Computed values

PBEsol gives trigonal BaTaIrO6 in #149 (remark: without LO-TO splitting) a top zone-centre optical mode of 707 cm⁻¹.